Q: What does r2SCAN meta-GGA give for Ga2GeS (I-42d)?
A: The largest shear thickness coupling k2 is 3.3 %, the largest clamped film e31f is 0.46 C/m² and the largest harvesting figure is 1.7 GPa.

Q: What does r2SCAN+U give for MnCr2SnO6 (R3)?
A: The mean phonon frequency (Mn) is 195 cm-1, the mean phonon frequency (Cr) is 311 cm-1, the mean phonon frequency (Sn) is 209 cm-1 and the mean phonon frequency (O) is 464 cm-1.

Task: estimate the HSE06 + spin-orbit coupling result for CB electrons in Cu2ZnGeSe2S2 (Fmm2).
Answer: highest power factor over relaxation time (300 K) 3.9 ×10¹⁰ W/(m K² s), highest power factor over relaxation time (600 K) 13 ×10¹⁰ W/(m K² s) and highest power factor over relaxation time (900 K) 25 ×10¹⁰ W/(m K² s)

Task: estimate the r2SCAN+U result for CaCu3Fe2Sb2O12 (Pn-3).
Answer: vibrational free energy (50 K) 67 meV/atom, vibrational free energy (100 K) 65 meV/atom, vibrational free energy (200 K) 58 meV/atom, vibrational free energy (298 K) 42 meV/atom, vibrational free energy (600 K) -41 meV/atom and vibrational free energy (1000 K) -206 meV/atom